DFT results

r2SCAN on HSE06 geometries gives a zinc atom occupying an aluminum lattice site paired with a magnesium atom occupying an aluminum lattice site in 2H-aluminum nitride (charge 0, spin 1, about Cs symmetry, nucleus: Al with 4 N at 1.88 to 1.89 Å, 1.88 Å from the atom with the most spin, mean of 2 alike) an e²qQ/h of ²⁷Al of 2.58 MHz and a ∫(ρ↑ − ρ↓) dV over the atom's Voronoi cell of -0.002 electrons.